Computed values

compound, system, functional, remark, "expansion (+) or contraction (−) of the 1–2 cation layer spacing relative to bulk (numbering starts at the outermost layer, both faces averaged) [%]", "expansion (+) or contraction (−) of the 2–3 cation layer spacing relative to bulk (numbering starts at the outermost layer, both faces averaged) [%]", "expansion (+) or contraction (−) of the 3–4 cation layer spacing relative to bulk (numbering starts at the outermost layer, both faces averaged) [%]"
a free-standing (001) film of 6 cation layers cut from tetragonal (P42/nmc) HfO2, "indexed on a 3.6 × 3.6 × 5.2 Å cell, at -3% biaxial strain, bare", r2SCAN+rVV10, this method missed its lab check, 2.0, 1.0, 0.7
a free-standing (100) film of 6 cation layers cut from antipolar orthorhombic (Pbca) ZrO2, "indexed on a 10.1 × 5.3 × 5.1 Å cell, 2×1 cell, bare", r2SCAN+rVV10, this method missed its lab check, 2.9, 0.0, 0.2
free-standing (110) slab of tetragonal (P42/nmc) Hf₀.₅Zr₀.₅O₂ with 6 cation layers, "cations ordered in alternating Hf and Zr planes, 2 HF added to each face of the 26 Å² surface cell, Miller indices for a 3.6 × 3.6 × 5.2 Å cell", r2SCAN+rVV10, not checked against measurements; it may have no barrier to the lower form; only metastable, 0.3, -0.2, 0.1